DFT results

| compound | symmetry | system | theory | remark | result |
|---|---|---|---|---|---|
| zinc blende carborundum | - | Cr interstitial (Cr(i)), charge +1, 5 unpaired electrons, no free-carrier scattering, 1e20 defects/cm³ | r²SCAN + T-matrix and Boltzmann transport | this method missed its lab check on dopants that give free carriers; the defect's scattering is probably a little low; leaves out scattering by the defect's spin or reorientation | average rate of phonon scattering by defects at 2 THz 0.39 ns⁻¹; average rate of phonon scattering by defects at 3 THz 2.6 ns⁻¹; average rate of phonon scattering by defects at 4 THz 12 ns⁻¹; average rate of phonon scattering by defects at 6 THz 210 ns⁻¹; average rate of phonon scattering by defects at 8 THz 160 ns⁻¹; average rate of phonon scattering by defects at 12 THz 120 ns⁻¹ |
| beta-Ga2O3 | C2/m | Pd on Ga's site, octahedral Ga site, charge +1, no free-carrier scattering, 1e20 defects/cm³ | r²SCAN + T-matrix and Boltzmann transport | this method missed its lab check on dopants that give free carriers; the defect's scattering is probably a little low; the longest shear waves are probably too slow | average rate of phonon scattering by defects at 1 THz 0.14 ns⁻¹ |
| IGZO (ZnInGaO4) | R3m | Sr substituting for Zn (Sr(Zn)), ordered model, neutral, 1e20 defects/cm³ | HSE06 (partly with r²SCAN force constants) + T-matrix and Boltzmann transport | the same calculation in r2SCAN missed its lab check; the real, disordered material conducts heat much less well | average rate of phonon scattering by defects at 0.5 THz 0.13 ns⁻¹; average rate of phonon scattering by defects at 1 THz 2.8 ns⁻¹; average rate of phonon scattering by defects at 1.5 THz 41 ns⁻¹; average rate of phonon scattering by defects at 2 THz 130 ns⁻¹; average rate of phonon scattering by defects at 3 THz 59 ns⁻¹; average rate of phonon scattering by defects at 4 THz 45 ns⁻¹ |
| β-trisilicon tetranitride | P63/m | Pt interstitial (Pt(i)), neutral, 1e20 defects/cm³ | HSE06 (partly with r²SCAN force constants) + T-matrix and Boltzmann transport | the same calculation in r2SCAN missed its lab check; the change in the bonds probably reaches beyond the atoms calculated; this method makes the pure crystal's conductivity far too high | average rate of phonon scattering by defects at 2 THz 200 ns⁻¹; average rate of phonon scattering by defects at 3 THz 16 ns⁻¹; average rate of phonon scattering by defects at 4 THz 12 ns⁻¹; average rate of phonon scattering by defects at 6 THz 36 ns⁻¹; average rate of phonon scattering by defects at 8 THz 95 ns⁻¹; average rate of phonon scattering by defects at 12 THz 75 ns⁻¹ |